Computed values

compound	symmetry	method	result	observed
Ag2MgGeTe4	I-42m	DFT-r2SCAN	volumetric mass density 5.35 g/cm3; energy above the convex hull of competing phases 14 meV atom⁻¹; E_coh 2.87 eV/atom	-
Nd-Mg-Hg compound NdMgHg	P-62m	DFT-r2SCAN	volumetric mass density 7.84 g/cm3; energy above the convex hull of competing phases -59 meV atom⁻¹; density of states at the Fermi energy 0.68 per eV per atom	-
bcc tantalum	-	r²SCAN+D4	volumetric mass density 16.71 g/cm3; density of states at the Fermi energy 1.22 per eV per atom	density = 16.654 g/cm³ (given as specific gravity)
thallium copper zirconium telluride Tl2Cu2ZrTe4	C222	r²SCAN+rVV10	volumetric mass density 7.20 g/cm3; energy above the convex hull of competing phases 44 meV atom⁻¹; E_coh 3.70 eV/atom	-